First-principles data

* MgIn2S4 in Fd-3m: r2SCAN, of the electrons alone, at long wavelengths optical anisotropy Δn 0.000, optical index n 2.368
* cubic MgCuSb in F4̄3m, cubic: r2SCAN+rVV10 lowest optical phonon frequency ω_opt(Γ) 88 1/cm, frequency of the highest optical mode at the Γ point (LO–TO splitting included) 272 1/cm